When V2WFe (Pmma) is calculated with r²SCAN+SOC, the orbital moments (spins along c, W) is -0.014 μB, the orbital moments (spins along c, Fe) is 0.054 μB and the orbital moments (spins along a, W) is -0.012 μB.
We ran r²SCAN+rVV10 on monoclinic HgBiKS<sub>3</sub> (P2<sub>1</sub>/m, No. 11) and found that its field gradient Vzz (Hg) is 25.6 ×10²¹ V/m², its field gradient's asymmetry (Hg) is 0.04, its quadrupole coupling size (Hg) is 240 MHz and its highest NQR line (Hg) is 120 MHz.
When orthorhombic IrCa<sub>2</sub>O<sub>4</sub> (Pbca, No. 61) is calculated with DFT-r2SCAN, the quadrupole coupling size (Ir) is 371 MHz and the highest NQR line (Ir) is 197 MHz.
When Zr2PtAl3 (R-3m) is calculated with DFT-r2SCAN, the states at Fermi level with spin-orbit coupling is 0.31 per eV per atom.
When Co substituting for Zn in monoclinic ZnTiB<sub>2</sub>O<sub>6</sub> (P2<sub>1</sub>/c, No. 14) (growth conditions most conducive to defect formation) is calculated with r²SCAN with HSE06 band edges (remark: further charges may be stable; Its formation energy is below zero at every Fermi level, so either the crystal takes up this defect in bulk, or a competing phase that would limit it isn't listed), the formation energy with Fermi level at valence band top (charge 0) is -0.18 eV.
When TiNb2Au (P4/mmm) is calculated with DFT-r2SCAN, the field gradient Vzz (Au) is -4.93 ×10²¹ V/m², the field gradient's asymmetry (Au) is 0.00, the quadrupole coupling size (Au) is 65.2 MHz and the highest NQR line (Au) is 32.6 MHz.
We ran HSE06+SOC on monoclinic VAgBaS<sub>4</sub> (P2<sub>1</sub>/m, No. 11) and found that its undoped Seebeck coefficient with scattering by density of states (900 K) is 402 μV/K.
When triclinic MnCu<sub>2</sub>Br<sub>8</sub> (P-1, No. 2) is calculated with r²SCAN+U+rVV10, the electron mass (at 19° from [1−11]) is 2.6 m_e, the electron mass (at 16° from the normal to the ab plane) is 3.8 m_e and the electron mass (at 21° from [110]) is 29 m_e.
When antisite Ba on the Te sublattice in triclinic Ba<sub>2</sub>P<sub>2</sub>TeO<sub>9</sub> (P-1, No. 2) (growth conditions most conducive to defect formation) is calculated with r²SCAN with HSE06 band edges, the formation energy with Fermi level at valence band top (charge -1) is 4.12 eV and the formation energy with Fermi level at valence band top (charge -2) is 6.11 eV.
When orthorhombic VCaSb<sub>2</sub>O<sub>8</sub> (Cmmm, No. 65) is calculated with r²SCAN+U shifted to the HSE06 gap, the calculated onset above band gap is 1.39 eV, the onset of direct absorption at 10 per μm is 3.94 eV, the direct absorption at 589 nm is 0.00 per μm and the efficiency of an ideal solar cell 0.5 μm thick by direct absorption is 2.1 %.
When Cu substituting for Hf in a-Hf<sub>33.33</sub>O<sub>66.67</sub> is calculated with DFT-HSE06 (remark: this method failed its lab check; a learned potential made the glass), the standard deviation over sites of the transition level above valence band (-1/-2) is 0.32 eV and the standard deviation over sites of the transition level above valence band (-2/-3) is 0.44 eV.
When trigonal CsK<sub>2</sub>ScP<sub>2</sub>O<sub>8</sub> (P-3m1, No. 164) (at a temperature of 300 K) is calculated with DFT-r2SCAN, the lattice thermal conductivity is 1.6 W/(m K), the isotopically pure lattice thermal conductivity is 1.6 W/(m K), the lattice thermal conductivity in 100 nm grains is 1.5 W/(m K), the lattice thermal diffusivity is 0.81 mm²/s and the heat capacity weighted anharmonic linewidth percent of frequency is 4.2.
When Ba3AuN (P21/m) is calculated with r²SCAN+rVV10, the field gradient Vzz (Au) is -19.7 ×10²¹ V/m², the field gradient's asymmetry (Au) is 0.08, the quadrupole coupling size (Au) is 261 MHz, the highest NQR line (Au) is 130 MHz and the field gradient's asymmetry (N) is 0.10.
We ran r²SCAN+rVV10 with HSE06 band edges on Sn on As's site in As2TeSe2 (C2/m) (site 4i at 0.12 0 0.43, in the growth that favours it most) and found that its formation energy with Fermi level at valence band top (charge +1) is 0.45 eV and its formation energy with Fermi level at valence band top (charge 0) is 0.74 eV.
When a Ge<sub>0.96875</sub>Sn<sub>0.03125</sub>/In<sub>0.4375</sub>Al<sub>0.5625</sub>As<sub>0.375</sub>P<sub>0.625</sub> heterostructure (substrate: Ge(110)) is calculated with HSE06+SOC (remark: this method failed a lab check: barrier for electrons), the electron barrier from the first layer into the second is 0.204 eV.
We ran r²SCAN with HSE06 band edges on antisite W on the La sublattice in beta-WLa<sub>2</sub>O<sub>6</sub> (P2<sub>1</sub>2<sub>1</sub>2<sub>1</sub>, No. 19) (site at 0.07 0.08 0.92, multiplicity 4, Wyckoff letter a) (remark: further charges may be stable) and found that its transition level above valence band (-2/-3) is 4.37 eV and its transition level below conduction band (-2/-3) is 0.38 eV.